formula & case & functional & remark & result \\
\hline
the reaction HCOOH* → COOH* + H* on Rh(111) precovered with 9.9 CO per nm² & 1.01 nm² cell & harmonic transition-state theory on optB88-vdW//rev-vdW-DF2 & the same calculation in rev-vdW-DF2 missed its lab check on clean surfaces' barriers & base-10 logarithm of the forward reaction rate constant in s⁻¹ at 200 °C -0.4; base-10 logarithm of the forward reaction rate constant in s⁻¹ at 300 °C 1.8; base-10 logarithm of the forward reaction rate constant in s⁻¹ at 400 °C 3.3; common logarithm of the rate constant of the back reaction in s⁻¹ per site, at 300 °C and unit coverages 5.5; log10 of the reactive uptake coefficient at 300 °C, excluding site blocking by the layer -7.1 \\
Ir(CO)$_3$(ads) → Ir(CO)$_2$(ads) + CO(ads) on Ir(111) & - & harmonic transition-state theory on r2SCAN+rVV10//rev-vdW-DF2 & the same calculation in rev-vdW-DF2 missed its lab check on barriers & base-10 logarithm of the forward reaction rate constant in s⁻¹ at 200 °C 12.0; base-10 logarithm of the forward reaction rate constant in s⁻¹ at 300 °C 12.2; base-10 logarithm of the forward reaction rate constant in s⁻¹ at 400 °C 12.3; common logarithm of the rate constant of the back reaction in s⁻¹ per site, at 300 °C and unit coverages 8.9 \\
reaction Mo(Cp)* → Mo* + (Cp)* on Mo(110) & - & harmonic transition-state theory on RPBE//rev-vdW-DF2 & - & base-10 logarithm of the forward reaction rate constant in s⁻¹ at 200 °C 11.4; base-10 logarithm of the forward reaction rate constant in s⁻¹ at 300 °C 11.6; base-10 logarithm of the forward reaction rate constant in s⁻¹ at 400 °C 11.8; common logarithm of the rate constant of the back reaction in s⁻¹ per site, at 300 °C and unit coverages 10.7 \\
oxygen-assisted abstraction NH$_3$* + O* → NH$_2$* + OH* on Ru(0001) precovered with 7.9 O per nm² & cell cross-section 1.02 nm^2 & harmonic transition-state theory on optB88-vdW//rev-vdW-DF2 & the same calculation in rev-vdW-DF2 missed its lab check on clean surfaces' barriers; a lower minimum lies just before the saddle; no saddle was found on the path & log10 of the forward rate coefficient in s⁻¹ per surface site at 200 °C, for unit coverages of the reactants 3.1; log10 of the forward rate coefficient in s⁻¹ per surface site at 300 °C, for unit coverages of the reactants 5.2; log10 of the forward rate coefficient in s⁻¹ per surface site at 400 °C, for unit coverages of the reactants 6.7 \\
the reaction Cu(P(CH3)3)(acac)* + H* → Cu(P(CH3)3)* + Hacac* on Cu(111) & Hacac: acetylacetone (enol), acac: acetylacetonate & harmonic transition-state theory on optB88-vdW//rev-vdW-DF2 & the same calculation in rev-vdW-DF2 missed its lab check on barriers; the path may rise further; only an estimate, as no saddle converged & log10 of the forward rate coefficient in s⁻¹ per surface site at 200 °C, for unit coverages of the reactants 4.1; log10 of the forward rate coefficient in s⁻¹ per surface site at 300 °C, for unit coverages of the reactants 5.8; log10 of the forward rate coefficient in s⁻¹ per surface site at 400 °C, for unit coverages of the reactants 7.0; common logarithm of the rate constant of the back reaction in s⁻¹ per site, at 300 °C and unit coverages 7.9 \\
surface reaction WOBr$_2$_ads → WOBr_ads + Br_ads on single-crystal W(110) & - & harmonic transition-state theory on optB88-vdW//rev-vdW-DF2 & the same calculation in rev-vdW-DF2 missed its lab check on barriers; an earlier saddle may be higher & base-10 logarithm of the forward reaction rate constant in s⁻¹ at 200 °C 13.0; base-10 logarithm of the forward reaction rate constant in s⁻¹ at 300 °C 12.9; base-10 logarithm of the forward reaction rate constant in s⁻¹ at 400 °C 12.8; common logarithm of the rate constant of the back reaction in s⁻¹ per site, at 300 °C and unit coverages 4.3 \\
elementary step CH$_2$NC* → CH$_2$* + CN* on CoSi(100) with mixed Co/Si termination & - & harmonic transition-state theory on RPBE//rev-vdW-DF2 & - & base-10 logarithm of the forward reaction rate constant in s⁻¹ at 200 °C 3.4; base-10 logarithm of the forward reaction rate constant in s⁻¹ at 300 °C 5.1; base-10 logarithm of the forward reaction rate constant in s⁻¹ at 400 °C 6.4; common logarithm of the rate constant of the back reaction in s⁻¹ per site, at 300 °C and unit coverages 4.2 \\
the reaction Al(CH3)2Br* → Al(CH3)2* + Br* on Al-terminated γ-TiAl(110) & - & harmonic transition-state theory on r2SCAN+rVV10//rev-vdW-DF2 & the same calculation in rev-vdW-DF2 missed its lab check on barriers; the slab's lower magnetic state isn't used & base-10 logarithm of the forward reaction rate constant in s⁻¹ at 200 °C 9.8; base-10 logarithm of the forward reaction rate constant in s⁻¹ at 300 °C 10.7; base-10 logarithm of the forward reaction rate constant in s⁻¹ at 400 °C 11.3; log10 of the fraction of gas-phase collisions with the surface that lead to reaction at 300 °C 0.0 \\
the reaction HF* → F* + H* on Si-terminated C54-TiSi2(111) & - & harmonic transition-state theory on rev-vdW-DF2 & this method missed its lab check on barriers & base-10 logarithm of the forward reaction rate constant in s⁻¹ at 200 °C 9.6; base-10 logarithm of the forward reaction rate constant in s⁻¹ at 300 °C 9.9; base-10 logarithm of the forward reaction rate constant in s⁻¹ at 400 °C 10.1; common logarithm of the rate constant of the back reaction in s⁻¹ per site, at 300 °C and unit coverages 0.6; log10 of the fraction of gas-phase collisions with the surface that lead to reaction at 300 °C -2.2 \\
reaction AlH2(Cp)* → AlH2* + (Cp)* on Al-terminated θ-CuAl2(001) & - & harmonic transition-state theory on r2SCAN+rVV10//rev-vdW-DF2 & the same calculation in rev-vdW-DF2 missed its lab check on barriers & base-10 logarithm of the forward reaction rate constant in s⁻¹ at 200 °C 8.0; base-10 logarithm of the forward reaction rate constant in s⁻¹ at 300 °C 8.5; base-10 logarithm of the forward reaction rate constant in s⁻¹ at 400 °C 8.9; common logarithm of the rate constant of the back reaction in s⁻¹ per site, at 300 °C and unit coverages 8.4; log10 of the fraction of gas-phase collisions with the surface that lead to reaction at 300 °C 0.0 \\
formation of MoO$_2$(NH)* and H* from MoO$_2$(NH$_2$)* on the Mo/N-terminated β-Mo$_2$N(001) slab & - & harmonic transition-state theory on rev-vdW-DF2 & this method missed its lab check on barriers & base-10 logarithm of the forward reaction rate constant in s⁻¹ at 200 °C 1.4; base-10 logarithm of the forward reaction rate constant in s⁻¹ at 300 °C 3.6; base-10 logarithm of the forward reaction rate constant in s⁻¹ at 400 °C 5.1; common logarithm of the rate constant of the back reaction in s⁻¹ per site, at 300 °C and unit coverages 2.7 \\
the reaction WO(OH)Cl2* → WOCl2* + OH* on Si-terminated tetragonal WSi2(112) & - & harmonic transition-state theory on RPBE//rev-vdW-DF2 & the surface itself rearranges & base-10 logarithm of the forward reaction rate constant in s⁻¹ at 200 °C 12.9; base-10 logarithm of the forward reaction rate constant in s⁻¹ at 300 °C 13.0; base-10 logarithm of the forward reaction rate constant in s⁻¹ at 400 °C 13.1; common logarithm of the rate constant of the back reaction in s⁻¹ per site, at 300 °C and unit coverages 4.8 \\
reaction Al(N(CH$_3$)$_2$)F$_2$* → AlF$_2$* + N(CH$_3$)$_2$* on Al/Ir-terminated IrAl(110) & - & harmonic transition-state theory on r2SCAN+rVV10//rev-vdW-DF2 & the same calculation in rev-vdW-DF2 missed its lab check on barriers & base-10 logarithm of the forward reaction rate constant in s⁻¹ at 200 °C 3.7; base-10 logarithm of the forward reaction rate constant in s⁻¹ at 300 °C 5.3; base-10 logarithm of the forward reaction rate constant in s⁻¹ at 400 °C 6.5; common logarithm of the rate constant of the back reaction in s⁻¹ per site, at 300 °C and unit coverages 7.8; log10 of the fraction of gas-phase collisions with the surface that lead to reaction at 300 °C 0.0 \\